First-principles data

Within r²SCAN+rVV10, a-Si0.93Zr0.07O0.348N1.101 (remark: a learned potential made the glass) is found to have a κ_min (Cahill-Pohl, 300 K) of 1.5 W m-1 K-1, a glass-limit thermal conductivity from Cahill's formula for T ≫ Θ_D of 2.1 W m-1 K-1, a longitudinal sound speed c_L of 8.80 km s⁻¹ and a transverse elastic wave velocity of 5.10 km s⁻¹. Within r²SCAN+rVV10, a-B39C61 (at.%, 3.122 g/cm3) (remark: a learned potential made the glass; the glass is under strong stress) is found to have a κ_min (Cahill-Pohl, 300 K) of 1.9 W m-1 K-1, a glass-limit thermal conductivity from Cahill's formula for T ≫ Θ_D of 5.5 W m-1 K-1, a longitudinal sound speed c_L of 15.3 km s⁻¹ and a transverse elastic wave velocity of 9.03 km s⁻¹. Within r²SCAN+rVV10, a-(La2O3)0.587(TiO2)0.413 (remark: a learned potential made the glass) is found to have a κ_min (Cahill-Pohl, 300 K) of 0.78 W m-1 K-1, a glass-limit thermal conductivity from Cahill's formula for T ≫ Θ_D of 0.86 W m-1 K-1, a longitudinal sound speed c_L of 4.68 km s⁻¹ and a transverse elastic wave velocity of 2.41 km s⁻¹. amorphous 98SnO2·2Sb2O5 was studied in r²SCAN+rVV10 (remark: a learned potential made the glass), where its κ_min (Cahill-Pohl, 300 K) equals 0.99 W m-1 K-1, its glass-limit thermal conductivity from Cahill's formula for T ≫ Θ_D equals 1.1 W m-1 K-1, its longitudinal sound speed c_L equals 5.35 km s⁻¹ and its transverse elastic wave velocity equals 2.74 km s⁻¹.